Simulation summary

Al4N3P (Cm) / DFT (LDA) / harmonic mean of the directional hole effective masses: 0.379 m_e
Al3P2Bi (P-4m2) / DFT-r2SCAN / harmonic mean of the directional hole effective masses: 0.313 m_e
AlZn2Mn3 (Cmmm) / DFT-r2SCAN / ρ_calc: 6.493 g cm⁻³ / average nearest-neighbor distance ⟨dNN⟩: 2.663 angstrom / unit-cell parameter a: 3.868 angstrom / b-axis lattice constant: 11.65 angstrom / cell length c: 3.660 angstrom / mean Zn-site bond distance (CN = 12): 2.690 angstrom
Zn3CuRh2 (Cmmm) / RPA@r²SCAN / E_form: -0.4 eV/atom
LiIr2Zr (P4/mmm) / DFT-PBEsol / theoretical VBM–CBM gap: 0.0 eV
ordered Zr0.75Ti0.25O2 (P-43m), +1.6% (001) biaxial strain / SevenNet-l3i5 (machine-learned potential) / mean atomic volume: 12 Å³ per atom
SnRh2Y (I4/mmm), +4.5% [110]/[001] shear strain / DFT (LDA) / theoretical VBM–CBM gap: 0.0 eV
HfTiSb (I4mm) / MACE-MPA-0 (machine-learned potential) / G_VRH: 68.77 GPa / VRH Young's modulus: 176.1 GPa / stiffness matrix element C11: 188.9 GPa / stiffness matrix element C12: 116.4 GPa / stiffness matrix element C13: 87.60 GPa / stiffness matrix element C33: 243.2 GPa
Sn2Bi2Te2S3 (Cm) / SevenNet-l3i5 (machine-learned potential) (remark: doubtful: the cell and its end members may not have kept one structure) / enthalpy of mixing ΔH_mix from the Cm end members Sn2Bi2Te5 and Sn2Bi2S5: 31.44 meV/atom
GePtS2Se2 (Imm2) / DFT-PBEsol / E_form: -0.4 eV/atom
dhcp palladium, uniaxial [11-20] strain of +1.6% / rMS-RPBEl / density of electronic states g(E) within roughly 0.2 eV on either side of the Fermi level: 2.044 states/eV per atom / ⟨vF⟩: 2.508 10⁵ m/s / strain-induced change in total energy: 0.825 meV/atom / uniaxial stress (tension positive): 0.936 GPa
CuAgBa2As2 (P-6m2) / PBEsol+D3(BJ) / density of electronic states g(E) within roughly 0.2 eV on either side of the Fermi level: 0.073 states/eV per atom
AlInSc2N4 (Cmmm) / DFT-PBEsol / incompressibility: 209 GPa
TiAg4Te4 (I-42m), -3% (110) biaxial strain / DFT-PBEsol / mean atomic volume: 27 Å³ per atom
InGa5B2P8 (R3m), on the lattice of InGa5B2As8 / r²SCAN+SOC / theoretical VBM–CBM gap: 0.2 eV
VIr2Rh (P4/mmm), +2% biaxial strain in the (110) plane / DFT-HSE06 / theoretical VBM–CBM gap: 0.0 eV
PtRh2Ir (I4/mmm) / MACE-MPA-0 (machine-learned potential) / mean atomic volume: 14 Å³ per atom
AgAu (Pmma) / BEEF-vdW / mean atomic volume: 19 Å³ per atom
ScF3 (Pm-3m) / DFT-PBEsol / static dielectric constant: 8
KNa2POS3 (Cm), at 1.5 GPa / DFT-PBEsol (remark: doubtful: it relaxed to a cell whose proportions differ from the given one's by over 8%) / lowest zone-center optical phonon frequency (negative if imaginary): 68.45 1/cm / average electronic part of the relative permittivity: 3.789 / n_avg (long-wavelength limit, mean over directions): 1.946
GeSi3C3Sn (Cm), +0.5% (010) biaxial strain / TASK / theoretical smallest direct gap: 0.599 eV
PbRb2F2Cl2 (I4/mmm) / DFT-r2SCAN / harmonic mean of the directional hole effective masses: 0.641 m_e
Sr2BaTe3 (P-3m1) / PET-OMAD-S (machine-learned potential) / incompressibility: 33 GPa
TiBi2CaO6 (R3), at p = 6 GPa / DFT-r2SCAN / lowest zone-center optical phonon frequency (negative if imaginary): 90.32 1/cm / average electronic part of the relative permittivity: 5.899 / n_avg (long-wavelength limit, mean over directions): 2.429 / ne − no: -0.134
GaSr2O4 (I4/mmm), at the lattice parameters of Sr2AlO4 / DFT-r2SCAN (remark: without LO-TO splitting) / highest phonon wavenumber at q = 0 (without LO–TO splitting): 716 1/cm
In4P3As (R-3m) / GFN1-xTB (tight binding) / mean atomic volume: 20 Å³ per atom
LiTaIrAl (F-43m), at 4 GPa / DFT-HSE06 / theoretical VBM–CBM gap: 1.1 eV
1T-tantalum ditelluride (P-3m1) / LDA (VWN) / density of electronic states g(E) within roughly 0.2 eV on either side of the Fermi level: 0.661 states/eV per atom / ⟨vF⟩: 4.661 10⁵ m/s
zirconium triselenide (ZrSe3) (P2_1/m), uniaxial [010] strain of +1% / optPBE-vdW / strain-induced change in total energy: 0.833 meV/atom / uniaxial stress (tension positive): 1.079 GPa
indium arsenate (InAsO4) (I4_1/amd) / DFT-HSE06 / theoretical smallest direct gap: 3.821 eV
GaLuF6 (R-3) / WC / lowest zone-center optical phonon frequency (negative if imaginary): 101.1 1/cm
Zn2CaP2 (P-3m1), uniaxial [11-20] strain of +3% / DD-PBE0 / theoretical VBM–CBM gap: 1.0 eV